Computed values

Calculations on Pd transport along the (10-11)/[1-210] symmetric tilt grain boundary in hexagonal close-packed Ru with DFT (PBEsol) (remark: the same calculation in r2SCAN missed its lab check) yield a solute segregation energy from the preferred site in bulk ruthenium (negative for binding) of -0.12 eV.